Calculations on rhombohedral CsY<sub>3</sub>S<sub>4</sub> (#166) with r2SCAN+rVV10 yield a K<sub>0</sub> of 67 GPa.

Calculations on orthorhombic BaAcSiO<sub>3</sub>N (#62) with r²SCAN yield a K<sub>0</sub> of 106 GPa.

Calculations on orthorhombic Mn<sub>4</sub>As<sub>3</sub>Te (#65) with r²SCAN yield a K<sub>0</sub> of 71 GPa.

With r²SCAN, we obtain for Ni7Pt4Zn2In3N2 (P4/mmm) a K<sub>0</sub> of 192 GPa.